Calculated properties

formula & system & method & remark & work function Φ of the uncoated substrate [eV] \\
\hline
clean Ir(111) single-crystal surface & ordered monolayer of the amine C12H27N (R-NH2 → RNH2*, R = dodecyl), 2-molecule cell, 4.49 molecules/nm² & rev-vdW-DF2 & not checked against measurements & 5.78 \\
clean Al(111) single-crystal surface & ordered monolayer of the phosphonic acid C18H39O3P (R-PO(OH)2 → RPO3H* + ½ H2, R = octadecyl), 2-molecule cell, 4.15 molecules/nm² & rev-vdW-DF2 & not checked against measurements & 4.25 \\
clean Pd(111) single-crystal surface & ordered monolayer of the amine C4H11N (R-NH2 → RNH2*, R = butyl), 2-molecule cell, 4.36 molecules/nm² & optB88-vdW on rev-vdW-DF2 geometries & not checked against measurements; r2SCAN+rVV10's magnetism here may be an artefact; noisy by about 0.05 eV & 5.57 \\
clean Au(111) single-crystal surface & ordered monolayer of the carboxylic acid C13H23F3O2 (R-COOH → RCOO* + ½ H2, R = 12,12,12-trifluorododecyl), 1-molecule cell, 3.43 molecules/nm² & optB88-vdW on rev-vdW-DF2 geometries & not checked against measurements; noisy by about 0.05 eV; without the herringbone reconstruction & 5.48 \\
pristine RuAl(110) & ordered monolayer of the thiol C18H38S (R-SH → RS* + ½ H2, R = octadecyl), 2-molecule cell, 3.19 molecules/nm² & optB88-vdW on rev-vdW-DF2 geometries & not checked against measurements; r2SCAN+rVV10's magnetism here may be an artefact; noisy by about 0.05 eV & 4.92 \\
clean Cu(100) single-crystal surface & ordered monolayer of the thiol C7H8S (R-SH → RS* + ½ H2, R = benzyl), 2-molecule cell, 4.51 molecules/nm² & optB88-vdW on rev-vdW-DF2 geometries & not checked against measurements; noisy by about 0.05 eV & 4.83 \\
pristine RuO2(110) & ordered monolayer of the alcohol C8H18O (R-OH → RO* + H*, R = octyl, H* on a surface anion), 1-molecule cell, 2.55 molecules/nm² & rev-vdW-DF2 & not checked against measurements; r2SCAN+rVV10's magnetism here may be an artefact & 5.68 \\
pristine TiN(100) & ordered monolayer of the phosphonic acid C18H39O3P (R-PO(OH)2 → RPO3H* + ½ H2, R = octadecyl), 2-molecule cell, 3.2 molecules/nm² & optB88-vdW on rev-vdW-DF2 geometries & not checked against measurements; noisy by about 0.05 eV & 3.19 \\
clean Ru(0001) single-crystal surface & ordered monolayer of the carboxylic acid C7HF5O2 (R-COOH → RCOO* + ½ H2, R = pentafluorophenyl), 2-molecule cell, 3.97 molecules/nm² & optB88-vdW on rev-vdW-DF2 geometries & not checked against measurements; noisy by about 0.05 eV & 5.32 \\
bare WC(0001), ending in W & ordered monolayer of the carboxylic acid C11H5F17O2 (R-COOH → RCOO* + ½ H2, R = 1H,1H,2H,2H-perfluorodecyl), 1-molecule cell, 3.42 molecules/nm² & BEEF-vdW on rev-vdW-DF2 geometries & not checked against measurements & 5.09 \\
bare θ-TaN(0001), ending in Ta & ordered monolayer of the thiol C18H38S (R-SH → RS* + ½ H2, R = octadecyl), 5.38 molecules per nm², 2 per cell & r2SCAN+rVV10 on rev-vdW-DF2 geometries & not checked against measurements & 5.24 \\
clean Mo(110) single-crystal surface & ordered monolayer of the carboxylic acid C12H25NO2 (R-COOH → RCOO* + ½ H2, R = 11-aminoundecyl), 1-molecule cell, 4.77 molecules/nm² & BEEF-vdW on rev-vdW-DF2 geometries & not checked against measurements & 4.79 \\
pristine TiC(100) & ordered monolayer of the thiol C18H38S (R-SH → RS* + ½ H2, R = octadecyl), 1-molecule cell, 3.57 molecules/nm² & optB88-vdW on rev-vdW-DF2 geometries & not checked against measurements; noisy by about 0.05 eV & 4.70 \\
clean Ta(110) single-crystal surface & ordered monolayer of the carboxylic acid C13H23F3O2 (R-COOH → RCOO* + ½ H2, R = 12,12,12-trifluorododecyl), 1-molecule cell, 4.35 molecules/nm² & BEEF-vdW on rev-vdW-DF2 geometries & not checked against measurements & 5.01 \\
pristine NiAl(110) & ordered monolayer of the phosphonic acid C6H7O3P (R-PO(OH)2 → RPO3* + H2, R = phenyl), 2-molecule cell, 3.46 molecules/nm² & r2SCAN+rVV10 on rev-vdW-DF2 geometries & not checked against measurements & 4.88 \\
clean Ag(111) single-crystal surface & ordered monolayer of the phosphonic acid C6H7O3P (R-PO(OH)2 → RPO3* + H2, R = phenyl), 1-molecule cell, 3.47 molecules/nm² & optB88-vdW on rev-vdW-DF2 geometries & not checked against measurements; noisy by about 0.05 eV & 4.77 \\
clean Ti(0001) single-crystal surface & ordered monolayer of the carboxylic acid C13H26O2 (R-COOH → RCOO* + ½ H2, R = dodecyl), 2-molecule cell, 3.85 molecules/nm² & BEEF-vdW on rev-vdW-DF2 geometries & not checked against measurements; r2SCAN+rVV10's magnetism here may be an artefact & 4.53 \\
clean W(110) single-crystal surface & ordered monolayer of the carboxylic acid C12H22O2 (R-COOH → RCOO* + ½ H2, R = undec-10-enyl), 1-molecule cell, 3.54 molecules/nm² & r2SCAN+rVV10 on rev-vdW-DF2 geometries & not checked against measurements & 5.02 \\
clean Rh(111) single-crystal surface & ordered monolayer of the phosphonic acid C11H26NO3P (R-PO(OH)2 → RPO3H* + ½ H2, R = 11-aminoundecyl), 2-molecule cell, 4.6 molecules/nm² & optB88-vdW on rev-vdW-DF2 geometries & not checked against measurements; noisy by about 0.05 eV & 5.47 \\
clean Ni(111) single-crystal surface & ordered monolayer of the phosphonic acid C11H26NO3P (R-PO(OH)2 → RPO3H* + ½ H2, R = 11-aminoundecyl), 1-molecule cell, 3.21 molecules/nm² & optB88-vdW on rev-vdW-DF2 geometries & not checked against measurements; noisy by about 0.05 eV & 5.39 \\
tetragonal W2N of β-Mo2N type, bare (001) surface & ordered monolayer of the carboxylic acid C19H38O2 (R-COOH → RCOO* + ½ H2, R = octadecyl), 1-molecule cell, 5.46 molecules/nm² & rev-vdW-DF2 & not checked against measurements & 4.23 \\